| Crystal | Case | Theory | Center-to-ligand Zr-Cl separation [Å] | Zirconium–oxygen distance [Å] | Smallest Cl–Zr–Cl valence angle [°] | Largest chlorine–zirconium–chlorine bond angle [°] | min ∠Cl-Zr-O [°] | max. bond angle Cl-Zr-O [°] |
|---|---|---|---|---|---|---|---|---|
| gaseous ZrCl3(OEt)⁺ | doublet, cation of: trichloro(ethoxo)zirconium | ωB97X-D3(BJ) | 2.277 | 2.127 | 113 | 114 | 103 | 110 |